When the nickel indium telluride Ni3In2Te2 in #166 is calculated with r²SCAN, the shear modulus is 31.3 GPa, the Young's modulus is 81.5 GPa, the Poisson ratio is 0.30, the density is 8.16 g/cm³, the hydrostatic bulk modulus is 67.8 GPa and the universal anisotropy index is 1.6.

We ran r²SCAN on intermetallic Sc4Pt5Cu in #123 and found that its shear modulus is 55.9 GPa, its Young's modulus is 150 GPa, its Poisson ratio is 0.34, its density is 12.1 g/cm³, its hydrostatic bulk modulus is 160 GPa and its universal anisotropy index is 0.82.

We ran r²SCAN on intermetallic Ni2NbSn in #225 and found that its shear modulus is 46.7 GPa, its Young's modulus is 129 GPa, its Poisson ratio is 0.39, its density is 9.40 g/cm³, its hydrostatic bulk modulus is 189 GPa and its universal anisotropy index is 3.1. In the lab, Ni2NbSn (Fm-3m) shows a density of 9.34 g/cm³ (AlCu2Mn type, powder, X-ray density).

When intermetallic NbPd2 in #71 is calculated with r²SCAN, the shear modulus is 79.7 GPa, the Young's modulus is 212 GPa, the Poisson ratio is 0.33, the density is 10.9 g/cm³, the hydrostatic bulk modulus is 211 GPa and the universal anisotropy index is 1.2.

We ran r²SCAN on the praseodymium cobalt silicide PrCoSi in #129 and found that its shear modulus is 39.2 GPa, its Young's modulus is 96.8 GPa, its Poisson ratio is 0.24, its density is 6.47 g/cm³, its hydrostatic bulk modulus is 53.2 GPa and its universal anisotropy index is 2.8.

When Ti4RhC2Se in P-6m2 is calculated with r²SCAN, the shear modulus is 84.0 GPa, the Young's modulus is 219 GPa, the Poisson ratio is 0.31, the density is 6.33 g/cm³, the hydrostatic bulk modulus is 187 GPa and the universal anisotropy index is 0.73.

We ran r²SCAN on the scandium magnesium germanide Sc2MgGe2 in #127 and found that its shear modulus is 67.6 GPa, its Young's modulus is 161 GPa, its Poisson ratio is 0.19, its density is 4.47 g/cm³, its hydrostatic bulk modulus is 86.5 GPa and its universal anisotropy index is 0.21.

When intermetallic ZrCrFe in #38 is calculated with r²SCAN, the shear modulus is 58.8 GPa, the Young's modulus is 148 GPa, the Poisson ratio is 0.26, the density is 7.01 g/cm³, the hydrostatic bulk modulus is 103 GPa and the universal anisotropy index is 0.09.